Computed values

## amorphous InGaZnO4 (cooled at 270 K/ps), O atom (bonded to 1 In, 2 Ga and 1 Zn; 3.94 Å from the defect) at interstitial H (charge -1; as a hydroxyl; nearest metals Zn at 2.6 Å, In at 2.6 Å, In at 2.7 Å, Ga at 3.0 Å and In at 3.4 Å)
DFT-r2SCAN results
remark: not checked against measurements; a learned potential made the glass; metals trap two of the electrons, and in HSE06 such forms are almost never as stable as charge +1; without the cell's charged background, about 0.2 eV higher per unit of positive charge; with the core hole its sign may differ
initial-state contribution to the O 1s binding energy shift from the average over O atoms in the defect-free film: 0.03 eV
initial-state O 1s core-level binding energy shift relative to the same atom in the defect-free structure: 0.11 eV